Calculated properties

SiO2 on Si(111), Si atom (bonded to 1 H at 1.59 Å and 3 Si at 2.34 to 2.35 Å; bonded to the added H; 7.6 Å into the Si from the other interface) at interstitial H (charge +1; 9.0 Å into the Si from the interface) in a stack / hybrid DFT (HSE06) (remark: one small model of the interface) / ground-state IAO charge of Si: 0.22 e
a-SiO2/a-InGaZnO4 stack (model 2), Si atom (bonded to 3 O at 1.63 to 1.64 Å and 1 N at 1.70 Å; bonded to the added N; 5.7 Å into the amorphous SiO2 from the other interface) at an O vacancy with added NH (charge 0; 6.3 Å into the amorphous SiO2 from the interface) in a stack / hybrid DFT (HSE06) (remark: one small model of the interface) / ground-state IAO charge of Si: 1.78 e
HfO2 on (001) silicon, Si atom (bonded to 1 O at 1.77 Å, 2 Si at 2.42 to 2.43 Å and 1 Hf at 3.08 Å; 1.3 Å from the defect's centre; 0.1 Å into the Si from the interface) at an O vacancy (charge 0; 1.0 Å into the amorphous HfO2 from the interface) in a stack / hybrid DFT (HSE06) (remark: one small model of the interface) / ground-state IAO charge of Si: 0.16 e
SiO2/4H-SiC(1-100) stack, Si atom (bonded to 4 C at 1.84 to 1.93 Å; 2.1 Å from the defect's centre; 1.1 Å into the 4H-SiC from the interface) at interstitial H (charge -1; 1.7 Å into the 4H-SiC from the interface) in a stack / hybrid DFT (HSE06) (remark: one small model of the interface) / ground-state IAO charge of Si: 1.10 e
Al0.25Ga0.75N capped with Si3N4 on its polar surfaces, Si atom (bonded to 1 H at 1.42 Å and 3 N at 1.76 to 1.79 Å; 2.7 Å from the defect's centre; 2.2 Å into the amorphous Si3N4 from the interface at the metal face (0001) of Al0.25Ga0.75N) at interstitial H (charge -1; 0.9 Å into the amorphous Si3N4 from the interface at the metal face (0001) of Al0.25Ga0.75N) in a stack / hybrid DFT (HSE06) (remark: one small model of the interface; a bond of the stack has broken) / ground-state IAO charge of Si: 1.21 e
Si2N2O on (001) silicon, Si atom (bonded to 1 O at 1.67 Å, 2 N at 1.73 to 1.77 Å and 1 Si at 2.36 Å; 1.3 Å from the defect's centre; 1.1 Å into the amorphous Si2N2O from the interface) at an O vacancy (charge 0; 0.5 Å into the amorphous Si2N2O from the interface) in a stack / hybrid DFT (HSE06) (remark: one small model of the interface) / ground-state IAO charge of Si: 1.23 e